Simulation summary

tetragonal Cd3SnSe4 (cadmium tin selenide) (space group P4/mmm, #123) by PBEsol => average DOS within approximately ±0.2 eV of the Fermi level 0.166 states/eV per atom, polycrystalline shear modulus in the Voigt-Reuss-Hill approximation 28.99 GPa, Hill-averaged Young's modulus 75.95 GPa, elastic stiffness constant C11 98.88 GPa, elastic stiffness constant C12 59.89 GPa, elastic stiffness constant C13 38.18 GPa